Calculated properties

We ran DFT-r2SCAN on an ordered alloy with lithium at a site fraction x = 1/16 on the tungsten sublattice of tungsten (W) (Im$\bar{3}$m) (neutral W$_{15}$Li supercell, space group Pm-3m, uniaxial tension along [100], transverse stresses relaxed) and found that its strain energy at 1% tensile strain is 1.8 meV atom⁻¹, its strain energy at 2.5% tensile strain is 10.9 meV atom⁻¹, its strain energy at 5% tensile strain is 40.9 meV atom⁻¹, its strain energy at 7.5% tensile strain is 86.0 meV atom⁻¹, its strain energy at 10% tensile strain is 141.0 meV atom⁻¹ and its strain energy at 12.5% tensile strain is 201.6 meV atom⁻¹. When Ga-substituted Pbca ZrO$_2$ (antipolar orthorhombic), Ga/(all cations) = 6.25%, compensating O vacancy site fraction = 1.56% (Zr$_{30}$Ga$_2$O$_{63}$ SQS supercell, one configuration, matched to the polar phase's (111) plane at +3% biaxial strain, own lowest-energy orientation) is calculated with HSE06 on r²SCAN+rVV10 geometries (remark: not checked against measurements; the polar phase is strongly distorted), the highest occupied level relative to that of the polar Pca2_1 film, aligned at the anions is -0.03 eV and the conduction-band-minimum shift from the polar Pca21 film's value, anion-aligned is 0.06 eV. We ran DFT-r2SCAN on one impact of a neutral 25 eV Xe atom on Si0.5Ge0.5(100)-(2×1), with one Cl on each dimer atom (incident along the normal, aimed at a point 0.1 Å from the highest Si atom, on a line that passes 0.64 Å from Cl 1.9 Å above the top and 0.10 Å from Si at the top, slab at 0 K) (remark: not checked against measurements; one trajectory, not a mean) and found that its post-impact energy of the relaxed slab and all species leaving it, kinetic energy excluded, with respect to the original slab and the isolated projectile is 5.82 eV. When a COD overlayer on Rh(100) (1.82 nm² cell, cod: 1,5-cyclooctadiene) is calculated with rev-vdW-DF2 (remark: a forced packing, past saturation), the work function for an areal density of 4.4 adsorbates per nm² is 3.93 eV, the Bader net charge per adsorbed species (mean) at 4.4/nm² is -0.18 e, the work function for an areal density of 5.0 adsorbates per nm² is 3.83 eV and the Bader net charge per adsorbed species (mean) at 5.0/nm² is -0.20 e. We ran optB86b-vdW on r²SCAN geometries on the Au$_\text{i}$ defect in ditungsten carbide (W$_2$C) (P$\bar{3}$1m) (remark: not checked against measurements) and found that its heat of solution of Au from bulk gold is 5.75 eV. We ran DFT-r2SCAN on the (P$_\text{N}$–S$_\text{N}$) defect complex in alpha-gallium nitride (charge +1, C1 symmetry, atom: the defect's P, with 4 Ga as neighbours) and found that its Einstein frequency along the stiffest axis (all other atoms fixed) is 459 cm⁻¹, its ν̃_E (intermediate-stiffness axis, all other atoms fixed) is 445 cm⁻¹ and its Einstein wavenumber along the softest principal axis (all other atoms fixed) is 425 cm⁻¹. We ran DFT-HSE06 on the •Ge≡Ge3 defect near the GeO$_2$/Ge(001) interface (1.5 Å into the Ge from interface 2, total charge 0, reaction: Ge• + H2O → Ge-OH + H) (remark: one path at one site in one model; more than one step, with one saddle converged; not checked against measurements) and found that its transition-state energy, E$_{TS}$, with the bare neutral dangling bond and H$_2$O in the gas phase as the energy zero is 1.74 eV. We ran DFT-r2SCAN on molybdenum diffusing by the vacancy mechanism in zirconium carbide (ZrC) (Fm$\bar{3}$m) (substitutional on the Zr site, paired with V_Zr) and found that its Bader charge on Mo at the saddle point is 1.44 e, its local magnetic moment on Mo in the transition state is 0 μ_B, its saddle-point relaxation volume is 5.9 Å³ and its closest Mo-C contact in the saddle-point configuration is 1.93 angstrom. When the reaction HF(g) → HF(surface, split or whole) on α-quartz SiO$_2$(0001) with 9.7 F per nm², after adsorption of 0.7 HF per nm² (1.44 nm² surface cell) is calculated with HSE06//r²SCAN+rVV10 (remark: not checked against measurements; a rebuilt layer, which a real surface needn't reach), the mean energy change of the reaction on going from zero to this coverage is -0.35 eV. We ran rev-vdW-DF2 on the band of the antisymmetric C-H stretch of CH3 bonded to three Mo (the higher in wavenumber of 2 such; one mode per cell) at the reacting site after the step AlMe3 → AlMe2* + Me* on adsorbate-free Mo(110) (cell area 1.1 nm²) (remark: such values missed their lab check in r2SCAN+rVV10; the product may have lower forms) and found that its harmonic vibrational frequency is 2771 cm⁻¹. When host Al-O bond close to the interface of an amorphous Al$_2$O$_3$ film on amorphous SiO$_2$ (0.1 Å into the amorphous Al2O3 from interface 2, total charge 0, reaction: Al-O + H2 → Al-H + H-O) is calculated with DFT-r2SCAN (remark: one path at one site in one model; the bonds that change differ from those named; not checked against measurements), the E$_{IS}$ relative to neutral site + H$_2$(g) is 0.50 eV and the final-state energy relative to the isolated neutral site and gas-phase H$_2$ is 1.37 eV. When substitutional P on the Si site with added H near the Si$_4$O$_5$N$_2$/Si(001) interface (located in Si, interface 1 at a distance of 3.5 Å) is calculated with DFT-HSE06 (remark: one site in one model; its depth differs with its charge; not checked against measurements), the BE relative to gas-phase atomic H (E$_F$ − E$_V$ = 0 in Si, positive = favorable binding) is 1.68 eV, the binding energy relative to an isolated H atom with the Fermi level at Si midgap (positive = bound) is 1.57 eV and the binding energy relative to an isolated H atom with the Fermi level at the Si conduction band minimum (positive = bound) is 2.13 eV.